Simulation summary

Ca4SiP4 in P-43n
functional: r2SCAN meta-GGA
modulus of rigidity (G): 39 GPa
Young's modulus of elasticity: 96 GPa

Heusler Co2NbAl in Fm-3m, (111) surface
functional: r2SCAN meta-GGA
surface energy σ: 2.99 J m⁻²

CoCa4O6 in No. 167, double counting: following, kelvin: 600
functional: r2SCAN+DMFT at 600 K
relative DMFT spectral weight of the magnetic ions at the poorer gap edge (taken as 0 for no gap or a gap set by a wide band): 67 %

SnPd6Mg(201) surface in No. 123
functional: r2SCAN meta-GGA
WF: 4.67 eV